Computed values

| compound | space group | case | theory | remark | result |
|---|---|---|---|---|---|
| ordered PbZr0.5Ti0.5O3 | R3m | Re_Pb center, lattice site of multiplicity 3 and Wyckoff letter a, bonded to 9 O, bond lengths averaging 2.77 Å | DD-RSH-CAM | this charge state isn't settled | shortest Re–O bond length, q = +4 1.65 Å; magnitude of the Re displacement from its lattice site for defect charge +4 1.03 Å; shortest Re–O bond length, q = +2 1.87 Å; magnitude of the Re displacement from its lattice site for defect charge +2 0.81 Å; shortest Re–O bond length, q = 0 2.00 Å; magnitude of the Re displacement from its lattice site for defect charge 0 1.42 Å |
| zircon-type HfSiO4 | - | F_O-La_Hf, charge -1, spin 1/2, about Cs symmetry, nucleus: O with 1 Si at 1.64 Å and 2 Hf at 2.12 to 2.17 Å, 2.88 Å from the atom with the most spin | PBEsol on HSE06 geometries | this charge is never the stable one | isotropic ¹⁷O HFCC -64.3 MHz; anisotropic part b of the ¹⁷O hyperfine interaction (A∥ = a_iso + 2b) -7.18 MHz; ¹⁷O NQCC -2.45 MHz; local spin population from Voronoi analysis 0.066 electrons |
| monoclinic Ga2O3 | - | F_O-Li_Ga, charge 0, spin 1/2, on the Ga site with 4 O at a mean 1.84 Å and the O site with 3 Ga at a mean 1.91 Å, about C1 symmetry, nucleus: Ga with 4 O at 1.82 to 1.89 Å, 1.89 Å from the atom with the most spin | DD-PBE0 on HSE06 geometries | the isotropic part lacks core polarization | A_iso(⁶⁹Ga) -80.9 MHz; dipolar hyperfine coupling T(⁶⁹Ga) (A∥ = A_iso + 2T) 1.37 MHz |
| SiHCl3* dissociation to SiHCl2* + Cl* over Si-precovered, Si-terminated tetragonal MoSi2(112) (16.9 adatoms/nm²) | - | A = 1.24 nm² | r2SCAN+rVV10//rev-vdW-DF2 | the same calculation in rev-vdW-DF2 missed its lab check on clean surfaces' barriers; the layer has a lower arrangement that the search missed; the surface itself rearranges; counts from the reactant's rearranged layer; the top may be too high, as its layer is in a higher form than the reactant's | Ea,app (from the gas-phase reactant) 0.22 eV; transition-state destabilization relative to the clean surface, both energies referenced to the gas (positive = less stable) -0.06 eV |
| Si(100)-(2×1), with one H on each dimer atom, after adding 2.5 HCl per nm² | - | one impact of a neutral 25 eV Ar atom, perpendicular impact, aimed 0.89 Å laterally from a H atom lying 0.8 Å beneath the top and 0.40 Å from a Si atom 2.1 Å beneath the top, 0 K slab | RPBE on r2SCAN geometries | not checked against measurements; a longer run might end differently; one trajectory, not a mean | total-energy difference, final state (relaxed slab, departed species at rest) minus initial state (undisturbed slab, free projectile) 3.13 eV |
| rutile TiO2 | - | Au_Ti center, overall spin moment 1 μB when the defect charge is -2, 0 μB when it is -3, metastable arrangement when it is -2 | HISS | depends on the cell's size; a lower state was found; this method missed its lab check | transition level ε(-3/-2) measured from the VBM 3.27 eV; transition level ε(-3/-2) measured down from the CBM 0.88 eV |
| hydroxylated m-HfO2(001) with 7.6 bridging OH per nm² | - | reaction O-H* + O-SiH(NMe2)2* → (O)2SiH(NMe2)* + HNMe2 (later ligand exchange; following O-H* + SiH(NMe2)3 → O-SiH(NMe2)2* + HNMe2; the grafted Si is bonded to one O of the surface), simulation cell of area 1.06 nm² | RPBE//r2SCAN+rVV10 | not checked against measurements | reaction energy ΔE with the products at infinite separation 0.13 eV; E_rxn to the separated products, at the best site found -0.91 eV |
| FE Hf0.5Zr0.5O2(111) (Pca2_1) between (111)-oriented iridium plates with no voltage across them | - | 6 cation planes thick, ordered alloy, fcc Ir strained to fit the film, abrupt single-domain model, polarization counted from cubic fluorite, with 1/2 O removed and 1/2 F added for each outermost cation at its top interface, polarized away from the top interface | PBEsol on r2SCAN+rVV10 geometries | not checked against measurements; includes any change in the interface's reconstruction | energy change from the stoichiometric interface (relative to O2 and F2 at 0 K, uncorrected) -0.40 eV per O replaced |
| β-Si3N4 | P6_3/m | P_Si-V_N, 3-fold Si-coordinated N site, mean distance 1.74 Å, total magnetic moment 0 μB for q = 0 and 1 μB for q = -1 | r²SCAN | one charge is never the lowest (negative U); this method missed its lab check | transition level ε(-1/0) measured from the VBM 3.55 eV; transition level ε(-1/0) measured down from the CBM 1.44 eV |
| α-cristobalite SiO2(101) with single silanols (one OH per surface Si) at 4.9 per nm² | - | reaction O-H* + CrO2Cl2 → O-CrO2Cl* + HCl (first ligand exchange), surface supercell of 1.63 nm² | r2SCAN+rVV10 | - | net Bader charge of the reacting H atom at the saddle point 0.62 e; net Bader charge of the reacting Cr atom at the saddle point 2.07 e; net Bader charge of the reacting Cl atom at the saddle point -0.65 e |
| Al(CH3CH(CH2)CH3)2* + RuF5* → Al(CH3CH(CH2)CH3)2F* + RuF4* on the Al/Ru-terminated RuAl(110) surface | - | - | rev-vdW-DF2 | this method missed its lab check; a lower minimum lies just before the saddle | activation barrier from reactants adsorbed at infinite separation 0.29 eV |
| a-InGaZnO (In:Ga:Zn = 2:1:1) | - | O atom (bonded to 2 In and 2 Zn; 3.29 Å from the defect) at an O vacancy with one H 2.6 Å away (charge -1; as H on metal; the missing O was bonded to 2 In and 2 Zn; the metals nearest to the vacant site are Zn at 1.6 Å, In at 1.9 Å, In at 2.1 Å, Zn at 2.5 Å and Zn at 3.5 Å) | HSE06 on r2SCAN geometries | such values missed their lab check; a learned potential made the glass; metals trap two of the electrons, and in HSE06 such forms are almost never as stable as charge +1 | ¹⁷O quadrupole coupling constant (C_Q) 1.39 MHz |
| O interstitial defect near the SiO2–GaN(1-100) interface | - | 5.4 Å into the GaN from interface 1, bonded to 4 Ga at charge +2, bonded to 1 Ga + 1 N at charge 0 | HSE | one site in one model; includes a wider rearrangement of the stack; the defect moves or rebonds away from this site; this method missed its lab check | defect level (+1/0) above EV of a-SiO2 2.30 eV; EC − Et (+1/0, a-SiO2) 5.17 eV |
| bilayer of GaSe-type GaInS2 (S-In-Ga-S from the bottom) on ZrS2 in AbC AccA stacking | - | stacking listed bottom to top, anions in uppercase, layers strained to a common in-plane lattice constant | DFT-LDA | not checked against measurements | absolute VBM position (referenced to the vacuum above) -6.103 eV; vacuum-aligned CBM (top-side vacuum reference) -5.125 eV |
| ML MoS2 with 1/16 of its upper-layer S sites vacant | - | etch step ClF3(g) → ClF2 (near the surface, with no covalent bond to it) + F (on 3 Mo), where the ClF2 is held as an anion (ClF3 breaking its Cl-F bond), in-plane cell area of 1.40 nm² | rev-vdW-DF2//r2SCAN+rVV10 | not checked against measurements | initial-state adsorption energy Ead (negative for binding) -0.46 eV; product energy minus the sum of the isolated reactant energies -3.94 eV |
| SiO2-covered Si(001) (model #3) | - | Si atom (bonded to 3 Si at 2.30 to 2.42 Å; 2.5 Å from the defect's centre; 2.3 Å into the Si from the interface) at a Si vacancy with added 2 H (charge -1; spin moment 1 μB; 3.4 Å into the Si from the interface) in a stack | r2SCAN ΔSCF on HSE06 geometries | atoms' shifts narrowly missed their lab check; one small model of the interface; the mean of any spin-split line; the frozen core made Si's shifts 12% too large in test molecules | Si 2p binding energy minus its mean over interior atoms of the silicon without the defect -1.15 eV |
| O_i near the a-Al2O3/a-InGa3Zn2O8 interface | - | 1.9 Å into the amorphous InGa3Zn2O8 from interface 1, bonded to 2 Ga + 1 Zn at charge +1, bonded to 1 Ga + 1 In + 1 Zn at charge -2 | HSE | one site in one model; the defect moves or rebonds away from this site | integrated spin density in charge state -2 0.00 μ_B; nearest-neighbour distance of the O atom (O–Ga), q = -2 1.788 Å; q_IAO(O), charge state -2 -0.99 e |
| ZrN | Fm-3m | random distribution of W on the Zr sublattice, 6% of Zr sites, equivalent to 2.9 per 100 total lattice sites | GGA-PBEsol | - | crystallographic density Dx 7.86 g/cc; volume dilatation referred to a perfect lattice of as many sites (uncertain by no less than 0.5 percentage points) -1.1 % |
| vacant O site near the boundary between non-crystalline La2O3 and non-crystalline HfO2 | - | d = 0.4 Å from interface 2 into a-La2O3, first shell 1 Hf / 3 La, EF = EV (a-La2O3), μ ref. O2 molecule | HISS | one site in one model; the defect moves or rebonds away from this site; a lower structure may be missing; not checked against measurements | E_f (q = +2) -1.41 eV |
| amorphous form of InGaZnO4 | - | O atom (bonded to 1 Ga and 2 Zn; 3.88 Å from the defect) at an O vacancy with one H 2.7 Å away (charge -1; as H on metal; the missing O was bonded to 1 In and 3 Zn; the metals nearest to the vacant site are In at 1.4 Å, Zn at 2.2 Å, Zn at 2.4 Å, Zn at 3.0 Å and In at 3.2 Å) | LAK on r2SCAN geometries | such values missed their lab check; a learned potential made the glass; metals trap two of the electrons, and in HSE06 such forms are almost never as stable as charge +1; includes a lasting rearrangement of the glass | ¹⁷O quadrupole coupling constant (C_Q) 4.50 MHz |
| surface reaction CH3_ads → CH2_ads + H_ads on single-crystal Ir(100) | - | - | RPBE//rev-vdW-DF2 | not checked against measurements | reaction energy relative to isolated adsorbed species, without coadsorbate interactions -0.36 eV |
| orthorhombic PbZrO3 | - | Sc_Zr center | r²SCAN | this charge state isn't settled | shortest Sc–O bond length, q = +1 2.07 Å; magnitude of the Sc displacement from its lattice site for defect charge +1 0.07 Å |
| magnesium diffusion along the Σ5 (210)[001] symmetric tilt grain boundary in fcc copper | - | - | RPBE | the same calculation in r2SCAN missed its lab check | segregation energy from the energetically most favorable site in bulk copper (negative if exothermic) -0.60 eV |
| nitrogen on the oxygen site with added hydrogen near the interface of a-SiO2 on a-InGaZnO4 | - | in the amorphous InGaZnO4, 6.5 Å away from interface 1 | r²SCAN | one site in one model; a metastable level in HSE06; the glass itself may hold the carrier; the passivant doesn't stay bonded at the defect; includes a wider rearrangement of the stack; an unsure charge correction; the same calculation in HSE06 missed its lab check | defect level (+4/+3) above EV of a-InGaZnO4 0.77 eV; defect level (+3/+2) above EV of a-InGaZnO4 1.44 eV; defect level (+2/+1) above EV of a-InGaZnO4 1.13 eV |
| clean amorphous Al2O3 surface | - | surface Al atom (bonded to 4 O, and to O of the adsorbate; 1.1 Å below the adsorbate-free surface's top heavy atom) beside intact adsorbed acetic acid, coverage = 0.90/nm2 | r2SCAN ΔSCF on r2SCAN+rVV10 geometries | one small patch, and a learned potential made the glass; its calibration, in a metal, may not carry over; at best metastable, as a reacted form is lower | EB(Al 2p3/2) (adsorbate-free surface E_vac = 0, calibrated to one experimental line) 80.39 eV |
| Si(OH)3-Si(OH)3 silicon cluster model with its Si-Si bond oxidized by H2O2 in aqueous solution | - | 1 M etchant, +3 explicit H2O, multi-step oxidation | r2SCAN-D4/SMD//B3LYP-D4 | this method missed its lab check; in ωB97M-V/SMD it lies below a neighboring minimum, so is no barrier from that side | Gibbs free energy of the first transition state (Si-O bond formation and H transfer) relative to the separated reactants at 25 °C 54.7 kJ/mol |
| the reaction CCCHC(CF)O* → CCCHC(C)O* + F* on Al/Cu-terminated θ-CuAl2(101) | - | - | r2SCAN+rVV10//rev-vdW-DF2 | the same calculation in rev-vdW-DF2 missed its lab check; the surface itself rearranges | forward activation barrier from the adsorbed reactant 0.83 eV |
| Al-doped InP (F-43m, 6.1×10²⁰ cm⁻³, 3.12% of In sites substituted) | - | neutral dopants in a periodic supercell, lattice constants fixed at the undoped r2SCAN+rVV10 values, without SOC | r²SCAN | not checked against measurements | doping-induced valence band edge shift (aligned at the host cores) -0.021 eV; VBM spectral weight 98 %; projection of the VBM state onto Al 0.3 %; dopant-induced CB edge shift (host-core reference) 0.010 eV; spectral weight PKm(k) of the conduction band edge state 100 %; percentage contribution of aluminum to the conduction band minimum (CBM) 0.8 % |
| amorphous oxide of In and Zn in the atomic ratio 1:1 | - | O atom (bonded to 3 In and 1 Zn; 3.04 Å from the defect) at an O vacancy holding one H (charge +1; as H on metal; the missing O was bonded to 1 In and 3 Zn; nearest metals Zn at 2.0 Å, In at 2.2 Å, Zn at 2.3 Å, In at 3.0 Å and Zn at 3.1 Å) | HSE06 on r2SCAN geometries | such values missed their lab check; a learned potential made the glass; includes a lasting rearrangement of the glass | ¹⁷O quadrupole coupling constant (C_Q) 3.61 MHz |
| Si on C's site near the interface of SiO2 on the polar faces of 4H-SiC (model 3) | - | 0.7 Å into the 4H-SiC from interface 1, the Si face, (0001), of 4H-SiC against SiO2, at a site bonded to 4 Si | HISS | one site in one model; the same calculation in HSE06 missed its lab check | effective correlation energy U_eff at charge state +1 -0.38 eV |
| Sb-for-Si substitution at a Si dangling bond with three N back-bonds near the interface of Si3N4 on polar GaN surfaces | - | 5.1 Å into amorphous Si3N4 from interface 2 (N face, (000-1), of GaN) | HSE | one site in one model; a metastable level; the glass itself may hold the carrier; the carrier is trapped on other atoms nearby; this method missed its lab check | (+1/0) charge transition level above the VBM of GaN 0.92 eV |
| non-crystalline Ta2O5 with 4.7 surface OH per nm² | - | reaction O-H* + O-Ti(OiPr)3* → (O)2Ti(OiPr)2* + iPrOH (later ligand exchange; following O-H* + Ti(OiPr)4 → O-Ti(OiPr)3* + iPrOH; the grafted Ti is bonded to two O and one OH of the surface), surface supercell of 1.27 nm² | ωB97M-V//r2SCAN+rVV10 | r2SCAN+rVV10 missed its lab check on barriers; one patch of a glass that a learned potential made; the path ends above the lowest product, and the step's own rise may be far lower | overall activation energy, largest rise from any state to a later one, with desorption included 1.90 eV |